Within hybrid DFT (HSE06), a neutral vacant hafnium site in Sc2Hf2N3 (P-1, no. 2) (28-site supercell) is found to have a near-Fermi-level density of states (DOS, window half-width ≈ 0.4 eV) of 0.257 states/eV per atom.